## Ir4Ni5 (I4/mmm), (100) surface, 7.8 Å film
GGA-PBEsol results
N(E) within ~0.2 eV of EF: 1.755 states/eV per atom
degree of spin polarisation around EF: -20.98 %
largest atomic spin magnetic moment: 0.602 Bohr magnetons

## hexagonal FeGe (P6/mmm), (10-11) surface, 7.7 Å film
HSE12s results
remark: doubtful: it includes the strain energy of another functional's geometry
surface energy σ: 1.8 J/m2

## Hf2NiZnN (#129)
vdW-DF3-opt1 results
calculated energy band gap: 0.0 eV

## Al4P3As (#25), neutral Vac(As), 32 atoms per supercell, pure elements as reference
LDA results
remark: doubtful: it includes the strain energy of another functional's geometry
E_form: 4.1 eV